Calculated properties

According to r2SCAN+rVV10, SnS2 (space group Pnma) has a volume of 23 Å³ per atom. At the HSE06 level, Cs2LiAlAs2 (space group Cmce) shows a calculated least direct gap of 1.95 eV and a calculated band gap with spin-orbit coupling of 1.84 eV. At the r2SCAN level, Tl6La4TiTa4O21 (space group P4/m, #83) shows a volume of 19 Å³ per atom. At the r2SCAN level, HfTa7O20 (space group P1) shows a density of 8.59 g/cm³, an energy above competing phases of 59 meV/atom and a cohesive energy of 7.30 eV/atom.